Computed values

r2SCAN+rVV10 predicts that the reaction H* → H(g) (desorption of a radical) at a surface As atom on otherwise clean AlAs(001)-c(4×4)β (a neighbouring As bears nothing, the dimer is the middle one of its block, 1.28 nm² cell) (remark: includes a rearrangement of the surface; the surface rearranged as it relaxed) has an As-H bond length before breaking of 1.53 Å.